{"formula": "cubic Cs₂FeVBr₆", "sg": "Fm3̄m, cubic", "xc": "HSE06", "electronic band gap at the HSE06 level [eV]": 2.93}
{"formula": "hexagonal Mn₂WO₆", "sg": "P6₃22, hexagonal", "xc": "r2SCAN+U+rVV10", "density [g/cm3]": 6.41, "formation energy ΔE_cp relative to the most competing phases [meV per atom]": 93}
{"formula": "hexagonal Gd₂ScH₃S₃", "sg": "P6̄2m, hexagonal", "xc": "r2SCAN", "net spin moment [μB/atom]": 0.0}
{"formula": "Ba2SrMnTc2O9", "sg": "R-3m", "xc": "r2SCAN+U", "volume [Å3/atom]": 14}